DFT results

Formula & Space group & Method & Result \\
\hline
Ba$_2$GeP$_2$ & P2$_1$/c, no. 14 & AMSET without the carriers' screening of phonons (r2SCAN's bands fitted to HSE06's, with spin-orbit coupling) & mobility of electrons at 600 K by AMSET 15 cm²/(V s); peak power factor with electrons at 600 K by AMSET 9.9 μW/(cm K²); Seebeck coefficient with 10¹⁹ electrons per cm³ at 600 K by AMSET -399 μV/K; peak figure of merit with electrons at 600 K for an assumed lattice 0.45; mobility of electrons at 600 K by AMSET along the second-best axis 17 cm²/(V s); rate at which polar phonons scatter electrons in the pure crystal at 600 K 173.5 per ps \\
Pd$_5$B$_2$ & C2/c, no. 15 & linear response in r2SCAN & electron-phonon coupling λ 0.309 \\